First-principles data

crystal & system & functional & remark & infrared intensity (per cell, field normal to the surface) [km/mol] \\
\hline
amorphous SiO$_2$ surface with 4.1 OH groups per nm² & band of the Si-O stretch of OH bonded to Si (mixed with the bend of OH bonded to Si; motion of the slab's own bonds; the higher in wavenumber of 2 such; one mode per cell) at the reacting site after the step O-H* + O-SiMe2(NMe2)* → (O)2SiMe2* + HNMe2 (earlier: SiMe2(NMe2)2 binds at O-H and loses NMe2 as HNMe2), simulation cell of 1.5 nm² & r2SCAN+rVV10 & not checked against measurements; one small patch, and a learned potential made the glass; the product may have lower forms & 36 \\